Calculated properties

Task: estimate the r2SCAN+rVV10 result for polar orthorhombic (Pca21) ZrO2 with N on 3.12% of the anion sites and H on 3.12% of the anion sites (σ = 0, Zr₃₂O₆₀N₂H₂ simulation cell, monodomain, direction 1 = longest axis, direction 3 = +P defined from the fluorite structure) (remark: not checked against measurements).
Answer: piezoelectric strain coefficient d33 -1.5 pm/V, piezoelectric strain coefficient d31 -2.2 pm/V, piezoelectric strain coefficient d32 -3.2 pm/V, piezoelectric strain coefficient d15 -2.5 pm/V, piezoelectric strain coefficient d24 8.0 pm/V and substrate-clamped piezoelectric response d33,f along c -3.19 pm/V

Q: What does r2SCAN give for Pca2_1 HfO₂:Si with 3.12% Si on the cation sublattice and 1.56% uncompensated O vacancies on the O sublattice (no applied stress, random alloy modelled by one Hf₃₁SiO₆₃ SQS, single-domain, axis convention: 1 the longest axis, 3 parallel to P on the fluorite-referenced branch) (remark: not checked against measurements)?
A: The piezoelectric strain coefficient d33 is -2.2 pm/V, the piezoelectric strain coefficient d31 is -3.8 pm/V, the piezoelectric strain coefficient d32 is -0.9 pm/V, the piezoelectric strain coefficient d15 is -4.0 pm/V, the piezoelectric strain coefficient d24 is 10.5 pm/V and the substrate-clamped piezoelectric response d33,f along c is -3.52 pm/V.

Task: estimate the r2SCAN result for B4 ZnO with 4.17% Se occupancy of the anion site (variable-cell relaxation to zero stress, Zn₄₈O₄₆Se₂ supercell, single-domain state) (remark: the same calculation in r2SCAN+rVV10 missed its lab check).
Answer: piezoelectric strain coefficient d33 11.1 pm/V, piezoelectric strain coefficient d31 -5.5 pm/V, piezoelectric strain coefficient d15 -12.7 pm/V and substrate-clamped piezoelectric response d33,f along c 5.67 pm/V

Task: estimate the r2SCAN result for Pca2₁ ZrO₂ with 6.25% Ce on the cation sites (no applied stress, random alloy modelled by one Zr₃₀Ce₂O₆₄ SQS, single-domain, axis convention: 1 the longest axis, 3 parallel to P on the fluorite-referenced branch) (remark: not checked against measurements).
Answer: piezoelectric strain coefficient d33 -2.2 pm/V, piezoelectric strain coefficient d31 -3.7 pm/V, piezoelectric strain coefficient d32 -3.0 pm/V, piezoelectric strain coefficient d15 -3.4 pm/V, piezoelectric strain coefficient d24 8.8 pm/V and substrate-clamped piezoelectric response d33,f along c -4.22 pm/V